{"compound": "N-covered Ru(10-10) at a coverage of 1.1 N atoms/nm², starting from the clean surface", "system": "reaction NH3(g) → N(surface) + 3/2 H2(g), surface unit cell of 0.92 nm²", "method": "rev-vdW-DF2//r2SCAN+rVV10", "remark": "r2SCAN+rVV10 missed its lab check; r2SCAN+rVV10's magnetism here may be an artefact", "avg. reaction energy, zero to current coverage [eV]": 0.10}
{"compound": "initially bare Cu(100), after adsorbing 7.9 F per nm²", "system": "reaction F(g) → F(surface), 1.01 nm² cell", "method": "rev-vdW-DF2//r2SCAN+rVV10", "remark": "r2SCAN+rVV10 missed its lab check", "avg. reaction energy, zero to current coverage [eV]": -4.08}
{"compound": "initially bare Au(100), after adsorbing 11.9 F per nm²", "system": "reaction HF(g) → F(surface) + 1/2 H2(g), 1.34 nm² cell", "method": "RPBE//r2SCAN+rVV10", "remark": "r2SCAN+rVV10 missed its lab check; a rebuilt layer, which a real surface needn't reach", "avg. reaction energy, zero to current coverage [eV]": 1.29}
{"compound": "tungsten (110) surface with a half-monolayer (2×1) oxygen overlayer in threefold hollow sites, after adsorption of 14.2 fluorine atoms per square nanometer", "system": "reaction HF(g) → F(surface) + 1/2 H2(g), surface unit cell of 1.13 nm²", "method": "r2SCAN+rVV10", "remark": "this method missed its lab check; a rebuilt layer, which a real surface needn't reach", "avg. reaction energy, zero to current coverage [eV]": -0.81}
{"compound": "initially bare α-Al2O3(1-102), after replacing 1.6 O per nm² by 2 Cl each", "system": "reaction O(surface) + Cl2(g) → 2 Cl(surface) + 1/2 O2(g), 1.22 nm² cell", "method": "HSE06//r2SCAN+rVV10", "remark": "not checked against measurements; a rebuilt layer, which a real surface needn't reach", "avg. reaction energy, zero to current coverage [eV]": -0.46}
{"compound": "bare GaAs(110) following hydrogen adsorption, 13.3 × 10¹⁴ cm⁻² H added", "system": "reaction 1/2 H2(g) → H(surface), surface unit cell of 1.35 nm²", "method": "rev-vdW-DF2//r2SCAN+rVV10", "remark": "r2SCAN+rVV10 missed its lab check on metals; a rebuilt layer, which a real surface needn't reach", "avg. reaction energy, zero to current coverage [eV]": 0.07, "coverage-averaged reaction energy, 11.8 nm⁻² → this coverage [eV]": 0.32}
{"compound": "GaN(10-10), with one OH on each top Ga and one H on each top N, after replacing 1.0 OH per nm² by Cl", "system": "reaction OH(surface) + 1/2 Cl2(g) → Cl(surface) + 1/2 O2(g) + 1/2 H2(g), 0.99 nm² cell", "method": "RPBE//r2SCAN+rVV10", "remark": "not checked against measurements", "avg. reaction energy, zero to current coverage [eV]": 1.00}
{"compound": "bare anatase TiO2(001) after bromine-for-oxygen substitution (5.5 O nm⁻² replaced, Br:O exchange ratio 2:1)", "system": "reaction O(surface) + 2 HBr(g) → 2 Br(surface) + H2O(g), surface unit cell of 1.28 nm²", "method": "rev-vdW-DF2//r2SCAN+rVV10", "remark": "not checked against measurements; a rebuilt layer, which a real surface needn't reach; the starting surface has a lower form", "avg. reaction energy, zero to current coverage [eV]": -1.10, "coverage-averaged reaction energy, 3.1 nm⁻² → this coverage [eV]": -0.42}
{"compound": "bare ZrN(100) following fluorine adsorption, 1.2 × 10¹⁴ cm⁻² F added", "system": "reaction HF(g) → F(surface) + 1/2 H2(g), surface unit cell of 0.84 nm²", "method": "r2SCAN+rVV10", "remark": "not checked against measurements", "avg. reaction energy, zero to current coverage [eV]": -2.45}
{"compound": "hydroxylated tetragonal SrTiO3(001) (SrO termination, reconstructed) with Sr-Sr bridging OH and lattice OH, after replacing 3.3 OH per nm² with Cl", "system": "reaction OH(surface) + HCl(g) → Cl(surface) + H2O(g), surface unit cell of 1.21 nm²", "method": "HSE06//r2SCAN+rVV10", "remark": "not checked against measurements", "avg. reaction energy, zero to current coverage [eV]": -0.98, "coverage-averaged reaction energy, 1.7 nm⁻² → this coverage [eV]": -0.87}
{"compound": "initially bare NiSi(010), in the setting Pnma, whose b is the shortest axis, after adsorbing 14.2 S per nm²", "system": "reaction S(g) → S(surface), 1.13 nm² cell", "method": "RPBE//r2SCAN+rVV10", "remark": "not checked against measurements; a rebuilt layer, which a real surface needn't reach; the starting surface has a lower form", "avg. reaction energy, zero to current coverage [eV]": -3.77}
{"compound": "restructured clean m-ZrO2(001) after adsorption of 11.2 HBr molecules per nm²", "system": "reaction HBr(g) → HBr(surface, split or whole), surface unit cell of 1.07 nm²", "method": "rev-vdW-DF2//r2SCAN+rVV10", "remark": "not checked against measurements; a rebuilt layer, which a real surface needn't reach", "avg. reaction energy, zero to current coverage [eV]": -1.07, "coverage-averaged reaction energy, 8.4 nm⁻² → this coverage [eV]": -0.56}
{"compound": "hydroxylated MgO(111), with 13.1 bridging OH per nm², after replacing 6.6 OH per nm² by F", "system": "reaction OH(surface) + HF(g) → F(surface) + H2O(g), 0.92 nm² cell", "method": "(RPA+rSE)@PBEsol//r2SCAN+rVV10", "remark": "not checked against measurements", "avg. reaction energy, zero to current coverage [eV]": -0.84}
{"compound": "chlorine-modified α-quartz SiO2(0001), obtained from the bare siloxane-terminated surface by replacing 0.7 O/nm² with 2 Cl apiece", "system": "reaction O(surface) + 2 HCl(g) → 2 Cl(surface) + H2O(g), surface unit cell of 1.44 nm²", "method": "(RPA+rSE)@PBEsol//r2SCAN+rVV10", "remark": "not checked against measurements; a rebuilt layer, which a real surface needn't reach", "avg. reaction energy, zero to current coverage [eV]": 0.24}
{"compound": "17.7 O per nm² adsorbed on fully H-capped Ge(110) (one H on every topmost Ge)", "system": "reaction H2O(g) → O(surface) + H2(g), surface unit cell of 1.36 nm²", "method": "r2SCAN+rVV10", "remark": "this method missed its lab check on metals; a rebuilt layer, which a real surface needn't reach", "avg. reaction energy, zero to current coverage [eV]": -0.27}
{"compound": "diamond(111), with one H on each top C atom, after adsorbing 2.3 H per nm²", "system": "reaction H(g) → H(surface), surface unit cell of 0.88 nm²", "method": "r2SCAN+rVV10", "remark": "this method missed its lab check on metals; a rebuilt layer, which a real surface needn't reach", "avg. reaction energy, zero to current coverage [eV]": -1.24}
{"compound": "Cl-covered Rh(100) at a coverage of 7.0 Cl atoms/nm², starting from the clean surface", "system": "reaction 1/2 Cl2(g) → Cl(surface), surface unit cell of 1.15 nm²", "method": "r2SCAN+rVV10", "remark": "this method missed its lab check; its electronic state is in doubt; r2SCAN+rVV10's magnetism here may be an artefact", "avg. reaction energy, zero to current coverage [eV]": -2.47, "coverage-averaged reaction energy, 3.5 nm⁻² → this coverage [eV]": -2.21}
{"compound": "Br-covered Mo(211) at a coverage of 16.5 Br atoms/nm², starting from the clean surface", "system": "reaction 1/2 Br2(g) → Br(surface), surface unit cell of 0.97 nm²", "method": "r2SCAN+rVV10", "remark": "this method missed its lab check; a rebuilt layer, which a real surface needn't reach; r2SCAN+rVV10's magnetism here may be an artefact", "avg. reaction energy, zero to current coverage [eV]": -1.70, "coverage-averaged reaction energy, 12.4 nm⁻² → this coverage [eV]": -0.44}
{"compound": "initially bare bixbyite Y2O3(111), after replacing 4.6 O per nm² by 2 Br each", "system": "reaction O(surface) + 2 HBr(g) → 2 Br(surface) + H2O(g), 1.94 nm² cell", "method": "r2SCAN+rVV10", "remark": "not checked against measurements; a rebuilt layer, which a real surface needn't reach", "avg. reaction energy, zero to current coverage [eV]": -2.61, "coverage-averaged reaction energy, 3.1 nm⁻² → this coverage [eV]": -1.33}
{"compound": "initially bare Ag(111), after adsorbing 3.5 H per nm²", "system": "reaction H(g) → H(surface), 0.86 nm² cell", "method": "RPBE//r2SCAN+rVV10", "remark": "r2SCAN+rVV10 missed its lab check", "avg. reaction energy, zero to current coverage [eV]": -1.96}
{"compound": "reconstructed C54 TiSi2(001) slab with 5.1 S per nm² adsorbed", "system": "reaction S(g) → S(surface), surface unit cell of 1.57 nm²", "method": "RPBE//r2SCAN+rVV10", "remark": "not checked against measurements; a rebuilt layer, which a real surface needn't reach", "avg. reaction energy, zero to current coverage [eV]": -4.61}
{"compound": "4H-SiC(0001), with one H on each top Si atom, after replacing 6.1 H per nm² by Br", "system": "reaction H(surface) + 1/2 Br2(g) → Br(surface) + 1/2 H2(g), 0.98 nm² cell", "method": "RPBE//r2SCAN+rVV10", "remark": "r2SCAN+rVV10 missed its lab check on metals; on the hexagonally stacked one of this polytype's two terraces", "avg. reaction energy, zero to current coverage [eV]": -0.76}
{"compound": "initially clean rutile SnO2(110) with 1.6 O atoms per nm² each replaced by 2 F atoms", "system": "reaction O(surface) + 2 HF(g) → 2 F(surface) + H2O(g), surface unit cell of 1.29 nm²", "method": "RPA@PBEsol//r2SCAN+rVV10", "remark": "not checked against measurements; sensitive to the slab's thickness", "avg. reaction energy, zero to current coverage [eV]": -1.92}
{"compound": "restructured clean β-Si3N4(0001) after a surface uptake of 6.0 HF nm⁻²", "system": "reaction HF(g) → HF(surface, split or whole), surface unit cell of 1.50 nm²", "method": "RPBE//r2SCAN+rVV10", "remark": "not checked against measurements; a rebuilt layer, which a real surface needn't reach; its edge-sharing tetrahedra may be unusually reactive", "avg. reaction energy, zero to current coverage [eV]": -3.37, "coverage-averaged reaction energy, 4.7 nm⁻² → this coverage [eV]": -3.60}
{"compound": "Si(111), with one OH on each top Si atom, after replacing 2.6 OH per nm² by F", "system": "reaction OH(surface) + HF(g) → F(surface) + H2O(g), 1.15 nm² cell", "method": "r2SCAN+rVV10", "remark": "this method missed its lab check on metals", "avg. reaction energy, zero to current coverage [eV]": -0.33, "coverage-averaged reaction energy, 0.9 nm⁻² → this coverage [eV]": -0.33}
{"compound": "hexagonal La2O3(0001) dosed from the pristine state to 3.3 adsorbed HF per nm²", "system": "reaction HF(g) → HF(surface, split or whole), surface unit cell of 1.20 nm²", "method": "HSE06//r2SCAN+rVV10", "remark": "not checked against measurements; a rebuilt layer, which a real surface needn't reach", "avg. reaction energy, zero to current coverage [eV]": -2.42, "coverage-averaged reaction energy, 1.7 nm⁻² → this coverage [eV]": -3.11}
{"compound": "initially clean (100) surface of NbN after 2.6 N per nm² have each been replaced by 3 Cl", "system": "reaction N(surface) + 3/2 Cl2(g) → 3 Cl(surface) + 1/2 N2(g), surface unit cell of 0.78 nm²", "method": "RPBE//r2SCAN+rVV10", "remark": "not checked against measurements", "avg. reaction energy, zero to current coverage [eV]": -4.13}
{"compound": "initially bare rutile GeO2(110), after replacing 1.9 O per nm² by 2 Cl each", "system": "reaction O(surface) + Cl2(g) → 2 Cl(surface) + 1/2 O2(g), 1.07 nm² cell", "method": "rev-vdW-DF2//r2SCAN+rVV10", "remark": "not checked against measurements; sensitive to the slab's thickness", "avg. reaction energy, zero to current coverage [eV]": -0.37}
{"compound": "O-modified Ir(111) (0.25 ML O in fcc threefold hollows, 2×2) with 15.7 F per nm² adsorbed", "system": "reaction 1/2 F2(g) → F(surface), surface unit cell of 1.02 nm²", "method": "rev-vdW-DF2//r2SCAN+rVV10", "remark": "r2SCAN+rVV10 missed its lab check; a rebuilt layer, which a real surface needn't reach", "avg. reaction energy, zero to current coverage [eV]": -2.02, "coverage-averaged reaction energy, 11.8 nm⁻² → this coverage [eV]": -1.67}
{"compound": "N-covered Nb(110) at a coverage of 13.0 N atoms/nm², starting from the clean surface", "system": "reaction NH3(g) → N(surface) + 3/2 H2(g), surface unit cell of 0.92 nm²", "method": "RPBE//r2SCAN+rVV10", "remark": "r2SCAN+rVV10 missed its lab check; a rebuilt layer, which a real surface needn't reach", "avg. reaction energy, zero to current coverage [eV]": -1.26}
{"compound": "bare InP(110) following bromine adsorption, 16.3 × 10¹⁴ cm⁻² Br added", "system": "reaction HBr(g) → Br(surface) + 1/2 H2(g), surface unit cell of 1.47 nm²", "method": "HSE06//r2SCAN+rVV10", "remark": "r2SCAN+rVV10 missed its lab check on metals; a lower structure may exist; a rebuilt layer, which a real surface needn't reach", "avg. reaction energy, zero to current coverage [eV]": -0.46}
{"compound": "(100) surface of Si0.5Ge0.5, reconstructed p(2×2) with buckled dimers and initially bare, after adsorbing 3.3 Cl per square nanometre", "system": "reaction HCl(g) → Cl(surface) + 1/2 H2(g), surface unit cell of 1.23 nm²", "method": "HSE06//r2SCAN+rVV10", "remark": "r2SCAN+rVV10 missed its lab check on metals; one random arrangement of the alloy", "avg. reaction energy, zero to current coverage [eV]": -1.46}